First-principles data

## tetragonal Si$_{3}$Ge(110) [diamond structure (100)] grown on cubic Si(100), coincidence cell 2
r2SCAN+rVV10 results
ideal work of adhesion: 3.36 J m⁻²
distance between the closest film and substrate atoms: 2.35 Å
dipole at the interface: 0.04 eV

## TiN(001) film on InP(001) substrate, Sn on the In site at the interface, incorporated dose: 1.43x10^14 at/cm2
r2SCAN meta-GGA results
remark: the Fermi level reaches a band edge; an idealized interface; this method failed its lab check on Si and Ge
barrier height for electrons (Φ$_{B}$,n): 0.04 eV
valence-band Schottky barrier: 0.99 eV